formula & symmetry & case & theory & net magnetic moment μ [μB per atom] \\
\hline
Pt6FeCr & P4/mmm & 1 + 1 superlattice & rSCAN & 1.08 \\